Calculated properties

Holes in orthorhombic Ba2CaBi2 (Cmc21) was studied in r2SCAN+SOC (remark: The undoped crystal's own electrons and holes change the coefficient by 10 μV/K or more up to 10¹⁸ per cm³ at 900 K, and the second set's often at heavier doping and lower temperature too. Those values hang on the gap, and on giving electrons and holes the same relaxation time. r2SCAN usually makes a gap too narrow. HSE06 gives these bands a gap of 0.95 eV), where its absolute Seebeck coefficient S(T = 300 K) at doping level N = 1e+18 cm⁻³ equals 485 μV/K, its absolute Seebeck coefficient S(T = 300 K) at doping level N = 1e+19 cm⁻³ equals 290 μV/K, its absolute Seebeck coefficient S(T = 300 K) at doping level N = 1e+20 cm⁻³ equals 118 μV/K and its absolute Seebeck coefficient S(T = 300 K) at doping level N = 1e+21 cm⁻³ equals 33 μV/K.

monoclinic ErTaO4 (P2/c) was studied in DFT (r2SCAN), where its percent change in lattice parameter a per 1% change in volume equals 0.22, its Δb/b (%) per 1% ΔV/V equals 0.57 and its linear strain along c (%) per 1% increase in volume equals 0.21.